Calculated properties

## B₆N₅P in #189
GFN1-xTB (tight binding) results
electron effective mass: 0.49 m_0